Computed values

| Compound | Symmetry | Theory | avg. Bader vol. (K) [Å^3] | avg. Bader vol. (Fe) [Å^3] | avg. Bader vol. (O) [Å^3] |
|---|---|---|---|---|---|
| K3FeO2 | P41212 | r2SCAN | 21.6 | 29.6 | 19.2 |